First-principles data

LiUO3 (R3c), Na substituting for Li, 1 in 8 by hybrid DFT (HSE06) => theoretical highest occupied to lowest unoccupied eigenvalue gap 3.447 eV, total spin magnetic moment of the cell 8 Bohr magnetons, maximum spin magnetic moment on a single atom 1.077 Bohr magnetons
FrAuSe (Cmcm), neutral Au vacancy, 24-atom cell by revPBE0 => theoretical highest occupied to lowest unoccupied eigenvalue gap 0.000 eV
C54 RuAl$_2$, Mn on the Ru site (MnRu), Mn doping level: 25% by hybrid DFT (HSE06) (remark: doubtful: the moment doesn't fit the electron count, so bands are partly filled on this k-mesh) => theoretical highest occupied to lowest unoccupied eigenvalue gap 0.000 eV, total spin magnetic moment of the cell 1.333 Bohr magnetons, maximum spin magnetic moment on a single atom 3.139 Bohr magnetons
In2Ga5As2Sb5 (Imm2), neutral As-on-Sb antisite (next to 4 Ga), 28-atom cell by r²SCANh => theoretical highest occupied to lowest unoccupied eigenvalue gap 0.000 eV
monoclinic In$_4$Ga$_4$SeTe$_7$ (Pm), Ge on the Ga site (GeGa) (site 2 of 4), 1 in every 8 substituted by HSE06+D3(BJ) => theoretical highest occupied to lowest unoccupied eigenvalue gap 0.000 eV
K2YSbSe4 (P2/m), I substituting for Se (next to 1 Sb and 2 Y), 1 in 16 by hybrid DFT (HSE06) => theoretical highest occupied to lowest unoccupied eigenvalue gap 0.000 eV
zinc-blende ZnS (F-43m), Si substituting for Zn, 1 in 16 by hybrid DFT (HSE06) => theoretical highest occupied to lowest unoccupied eigenvalue gap 1.829 eV
monoclinic K$_6$Cd$_6$OCl$_{17}$ (C2) by DD-r²SCANH => theoretical highest occupied to lowest unoccupied eigenvalue gap 4.465 eV, maximum spin magnetic moment on a single atom 0.909 Bohr magnetons
WO3 (Pbcn), Ru substituting for W, 1 in 8 by B1WC (remark: doubtful: the moment doesn't fit the electron count, so bands are partly filled on this k-mesh) => theoretical highest occupied to lowest unoccupied eigenvalue gap 0.000 eV, total spin magnetic moment of the cell 1 Bohr magnetons, maximum spin magnetic moment on a single atom 0.592 Bohr magnetons
monoclinic AgHgPS$_4$ (Pc), neutral P antisite on the Hg site (PHg), supercell of 28 atoms by hybrid DFT (HSE06) => theoretical highest occupied to lowest unoccupied eigenvalue gap 1.119 eV, total spin magnetic moment of the cell 1 Bohr magnetons, maximum spin magnetic moment on a single atom 0.272 Bohr magnetons
C40 CrSi2 (P6222), Ru substituting for Si, 1 in 18 by HLE17 => theoretical highest occupied to lowest unoccupied eigenvalue gap 0.000 eV
Cd3ZnSe2Te2 (Amm2), Bi substituting for Te, 1 in 8 by DFT-PBEsol => theoretical highest occupied to lowest unoccupied eigenvalue gap 0.000 eV
AgC2N3 (Pnma), Se substituting for C (site 2 of 2), 1 in 16 by DD-PBE0 => theoretical highest occupied to lowest unoccupied eigenvalue gap 3.049 eV
monoclinic WMo$_3$S$_3$Se$_5$ (Pm), Sb on the Se site (SbSe) (site 4 of 5), 1 in every 10 substituted by DD-r²SCANH => theoretical highest occupied to lowest unoccupied eigenvalue gap 0.000 eV
monoclinic InGa$_7$As$_8$ (indium gallium arsenide) (Pm), neutral As monovacancy (VAs) (site 8 of 8), supercell of 32 atoms by DFT (r2SCAN) => theoretical highest occupied to lowest unoccupied eigenvalue gap 0.000 eV
hexagonal YGaO$_3$ (P6$_3$cm), Be on the Ga site (BeGa), 1 in every 6 substituted by DD-RSH-CAM => theoretical highest occupied to lowest unoccupied eigenvalue gap 4.251 eV, total spin magnetic moment of the cell 1 Bohr magnetons, maximum spin magnetic moment on a single atom 0.729 Bohr magnetons
rhombohedral ScInMn$_2$O$_6$ (scandium indium manganese oxide) (R3) by hybrid DFT (HSE06) => theoretical highest occupied to lowest unoccupied eigenvalue gap 1.125 eV, maximum spin magnetic moment on a single atom 4.423 Bohr magnetons
wurtzite-kesterite Ag$_2$ZnSiS$_4$, Bi on the S site (BiS) (site 4 of 4), 1 in every 16 substituted by DFT-PBEsol => theoretical highest occupied to lowest unoccupied eigenvalue gap 0.232 eV
orthorhombic SnGeSi$_6$ (Pmm2), neutral Sn monovacancy (VSn), supercell of 32 atoms by MGGAC => theoretical highest occupied to lowest unoccupied eigenvalue gap 0.000 eV
orthorhombic CuGa$_3$Al$_2$O$_8$ (copper gallium aluminum oxide) (Imm2) by hybrid DFT (HSE06) => theoretical highest occupied to lowest unoccupied eigenvalue gap 1.152 eV
TiZrTaSe$_6$ (titanium zirconium tantalum selenide), Co on the Ti site (CoTi) in a sheet, 1 in every 4 substituted by DFT (r2SCAN) => theoretical highest occupied to lowest unoccupied eigenvalue gap 0.000 eV, theoretical maximum bandgap in the neighbourhood of the Fermi energy 0.201 eV
wurtzite-stannite Cu$_2$CdSnS$_4$, Zn on the Cd site (ZnCd), 1 in every 4 substituted by evGW0@r²SCAN => theoretical highest occupied to lowest unoccupied eigenvalue gap 0.368 eV
M'-YTaO4 (P2/c), Rh substituting for Ta, 1 in 4 by B3LYP => theoretical highest occupied to lowest unoccupied eigenvalue gap 1.960 eV, total spin magnetic moment of the cell 2 Bohr magnetons, maximum spin magnetic moment on a single atom 0.973 Bohr magnetons
Sb4Te3 (C2/m), Pb substituting for Sb (site 4 of 4), 1 in 24 by HSE06+D3(BJ) => theoretical highest occupied to lowest unoccupied eigenvalue gap 0.000 eV